Calculated properties

Pt₄MoTaSi₆ (Pm, #6), -1.6% uniaxial strain along [001]; GGA-PBE; cell volume per atom 15.1 A^3/atom